DFT results

HfWN$_{2}$ (P-6m2) by SevenNet-0 (machine-learned potential) (remark: without LO-TO splitting) -> top zone-centre optical mode 725 cm^-1
Nb$_{3}$CN (R3m) by r²SCAN+D3(BJ)-ATM -> ρ × λ parallel to the c axis 9.266 10⁻¹⁶ Ω m²
HfNbB$_{2}$ (R-3m) by SevenNet-0 (machine-learned potential) -> bulk modulus B$_{0}$ 234 GPa
RuW$_{2}$MoC$_{4}$ (Pmm2) by DFT (PBEsol) -> resistivity ρ at 300 K 23.8 μΩ·cm